Simulation summary

compound & symmetry & system & functional & remark & result \\
\hline
(0 1 0)-oriented SnGeO$_{4}$ surface & #14 & 7.0 Å film & MACE-MPA-0 (machine-learned potential) & - & surface energy σ 0.96 J m-2 \\
GaP & - & film with its surfaces parallel to the (110) planes, about 10 Å thick, with Sb for the outermost P & rev-vdW-DF2 & - & electron work function 4.20 eV \\
Fe4SbAs & P4mm & neutral Fe vacancy (next to 4 As, 4 Fe and 1 Sb), 24-atom cell & GGA-PBEsol & - & mean radial shift ⟨Δr⟩ of the defect's first neighbours (negative if inward) -0.039 Å; largest atomic shift in the host crystal 0.212 Å \\
Ni$_{5}$PtFeMn & #25 & - & GGA-PBE & - & electronic DOS in a window of about ±0.4 eV centered on the Fermi energy 0.792 states/eV per atom; spin polarization near the Fermi level -28.06 %; max. atomic spin moment m$_{s}$ 3.367 Bohr magnetons \\
HfZrS$_{2}$Se$_{2}$ & #164 & chlorine incorporated on the sulfur sublattice, 1 in 8 & PET-OMat-S+D3(BJ) (machine-learned potential) & - & energy of substitution -0.49 eV \\
(0 1 0)-oriented AlGa$_{5}$P$_{6}$ surface & #8 & 5.8 Å film & GGA-PBE & doubtful: it includes the strain energy of another functional's geometry & surface energy σ 0.78 J m-2 \\
WTi$_{2}$Si$_{2}$Ge$_{4}$ & #5 & - & PET-OMAD-S (machine-learned potential) & - & shear modulus (VRH average) 104.4 GPa; VRH-averaged elastic modulus E 253.3 GPa; maximum zone-centre phonon frequency ω$_{max}$ of the modelled cell 350.9 cm⁻¹; mixing energy relative to Ti$_{2}$WGe$_{6}$ and Ti$_{2}$WSi$_{6}$ in the C222 structure 21.18 meV atom⁻¹; ν$_{H}$ 0.214; polycrystalline longitudinal sound velocity 6.032 km/s \\
Hf2CN & C2/m & (010) surface, 8.1 Å film & GGA-PBE & - & electron work function 3.20 eV \\